DFT results

Q: What does SevenNet-0 (machine-learned potential) give for a neutral tantalum-on-tungsten antisite in trigonal TaWMo3N5 in P3m1, trigonal (40-atom cell, from the pure elements)?
A: The formation energy is -1.45 eV.

Task: estimate the DFT (r2SCAN) result for neutral hydrogen in an interstitial position in monoclinic Hf6ZrN7 in C2/m, monoclinic (42-atom cell, from the pure elements).
Answer: formation energy 1.28 eV

Task: estimate the rVV10 result for the neutral fluorine vacancy (site 1 of 6) in triclinic BaRh2F12 in P-1, triclinic (30-atom cell, from the pure elements).
Answer: formation energy 2.41 eV

Task: estimate the MACE-MPA-0 (machine-learned potential) result for a neutral Pt vacancy in Ba2Pt6BSb in R-3m (30-atom cell, from the pure elements).
Answer: formation energy 0.41 eV

Q: What does DFT (r2SCAN) give for the neutral rubidium vacancy in monoclinic Rb2Zn3O4 in C2/c, monoclinic (36-atom cell, from the pure elements)?
A: The formation energy is 3.04 eV.

Q: What does r2SCAN+D3(BJ) give for the neutral oxygen vacancy (4-fold site) in hexagonal VNbO4 in P-6m2, hexagonal (24-atom cell, from the pure elements) (remark: doubtful: it includes the strain energy of another functional's geometry)?
A: The formation energy is 1.87 eV.

Task: estimate the WC result for a neutral O vacancy (site 3 of 5) in YAgW2O8 in C2/m (24-atom cell, from the pure elements) (remark: doubtful: it includes the strain energy of another functional's geometry).
Answer: formation energy 5.00 eV

Q: What does DFT (PBEsol) give for a neutral In vacancy in BaYIn2 in P4/mmm (32-atom cell, from the pure elements)?
A: The formation energy is 1.41 eV.

Q: What does hybrid DFT (HSE06) give for a neutral cobalt-on-platinum antisite in tetragonal Fe3Co4Pt in I4/mmm, tetragonal (32-atom cell, from the pure elements) (remark: doubtful: it includes the strain energy of another functional's geometry)?
A: The formation energy is -0.11 eV.

Task: estimate the TM result for a neutral Ir-on-W antisite (site 2 of 2) in WIrRh2 in Amm2 (32-atom cell, from the pure elements) (remark: doubtful: it includes the strain energy of another functional's geometry).
Answer: formation energy 1.64 eV

Q: What does MS-B86bl give for the neutral palladium vacancy (8-fold site) in tetragonal HfTi3Pd2 in P4mm, tetragonal (24-atom cell, from the pure elements) (remark: doubtful: it includes the strain energy of another functional's geometry)?
A: The formation energy is 2.62 eV.

Task: estimate the DFT (r2SCAN) result for a neutral Sb vacancy in La2Sb in P4/nmm (24-atom cell, La-rich).
Answer: formation energy 1.41 eV

Task: estimate the r2SCAN+SOC result for the neutral zinc vacancy (site 1 of 2) in tetragonal HfTiIr4Zn2 in P4/mmm, tetragonal (32-atom cell, from the pure elements) (remark: doubtful: it includes the strain energy of another functional's geometry).
Answer: formation energy 2.23 eV

Task: estimate the r2SCAN+rVV10 result for a neutral platinum-on-rhodium antisite (site 2 of 3) in orthorhombic MnRh6Pt in Pmmm, orthorhombic (32-atom cell, from the pure elements) (remark: doubtful: it includes the strain energy of another functional's geometry).
Answer: formation energy -0.24 eV

Task: estimate the HSE06+D3(BJ) result for the neutral tellurium vacancy (site 2 of 2) in trigonal Pt3SeS3Te2 in P3m1, trigonal (36-atom cell, from the pure elements) (remark: doubtful: it includes the strain energy of another functional's geometry).
Answer: formation energy 2.45 eV

Task: estimate the DFT (r2SCAN) result for the neutral iron vacancy (6-fold site) in rhombohedral MgCr3Fe2O8 in R3m, rhombohedral (28-atom cell, from the pure elements) (remark: doubtful: the reference from which the result counts may be unsound).
Answer: formation energy 1.47 eV

Task: estimate the hybrid DFT (HSE06) result for a neutral Sb vacancy (4-fold site) in Sr2LaRh4Sb3 in P-4m2 (30-atom cell, from the pure elements) (remark: doubtful: it includes the strain energy of another functional's geometry).
Answer: formation energy 3.19 eV

Task: estimate the DFT (PBEsol) result for the neutral rhodium vacancy in a sheet of Nb2RhS6 (45-atom cell, from the pure elements).
Answer: formation energy 3.05 eV

Q: What does rev-vdW-DF2 give for the neutral germanium vacancy in hexagonal Ti3Ta2Ge3 in P63/mcm, hexagonal (32-atom cell, from the pure elements) (remark: doubtful: it includes the strain energy of another functional's geometry)?
A: The formation energy is 3.49 eV.

Task: estimate the DFT (r2SCAN) result for a neutral Cu-on-Ga antisite in LaCu3Ga4 in P4/mmm (32-atom cell, from the pure elements).
Answer: formation energy 0.76 eV

Q: What does hybrid DFT (HSE06) give for a neutral bismuth-on-scandium antisite in tetragonal Sc2Sn3Bi in I41/amd, tetragonal (24-atom cell, from the pure elements) (remark: doubtful: it includes the strain energy of another functional's geometry)?
A: The formation energy is 2.74 eV.

Task: estimate the SevenNet-0 (machine-learned potential) result for the neutral carbon vacancy in orthorhombic GeSi6C in Pmm2, orthorhombic (32-atom cell, from the pure elements).
Answer: formation energy -0.02 eV

Q: What does PET-OMAD-S (machine-learned potential) give for neutral boron in an interstitial position in cubic Pd3Sb2S2 in I213, cubic (28-atom cell, from the pure elements)?
A: The formation energy is 1.46 eV.

Q: What does PET-OMat-S (machine-learned potential) give for a neutral Te-on-Se antisite (site 5 of 5) in Cd8S2Se5Te in Cm (32-atom cell, from the pure elements)?
A: The formation energy is 0.45 eV.

Task: estimate the r2SCAN+rVV10 result for the neutral oxygen vacancy (site 4 of 8) in triclinic Cd4Sn5GeO16 in P-1, triclinic (52-atom cell, from the pure elements) (remark: doubtful: it includes the strain energy of another functional's geometry).
Answer: formation energy 3.91 eV

Task: estimate the DFT (r2SCAN) result for a neutral indium-on-gold antisite (10-fold site) in monoclinic Au4In2Sb in P21/m, monoclinic (28-atom cell, from the pure elements).
Answer: formation energy 0.02 eV

Task: estimate the GAM result for a neutral lanthanum interstitial in trigonal CsLaPbF6 in P3, trigonal (27-atom cell, from the pure elements) (remark: doubtful: it includes the strain energy of another functional's geometry).
Answer: formation energy 1.36 eV

Q: What does MACE-MPA-0 (machine-learned potential) give for the neutral arsenic vacancy (5-fold site) in tetragonal NpAs2 in P4/nmm, tetragonal (24-atom cell, As-rich)?
A: The formation energy is 1.89 eV.

Q: What does MS0 give for the neutral sulfur vacancy in cubic Sc2MnS4 in Fd-3m, cubic (28-atom cell, from the pure elements) (remark: not the ground state; doubtful: it includes the strain energy of another functional's geometry)?
A: The formation energy is 5.26 eV.

Task: estimate the SOGGA result for a neutral P vacancy (next to 1 Ga and 3 In) in In5GaP6 in C222 (24-atom cell, from the pure elements) (remark: doubtful: it includes the strain energy of another functional's geometry).
Answer: formation energy 2.51 eV

Q: What does r2SCAN+D3(BJ)-ATM give for the neutral vanadium vacancy in trigonal TaNb2VN4 in P3m1, trigonal (32-atom cell, from the pure elements)?
A: The formation energy is 4.22 eV.

Task: estimate the r2SCAN+SOC result for a neutral Ta vacancy (site 2 of 3) in HfTa5W6 in C2/m (24-atom cell, from the pure elements) (remark: doubtful: it includes the strain energy of another functional's geometry).
Answer: formation energy 4.94 eV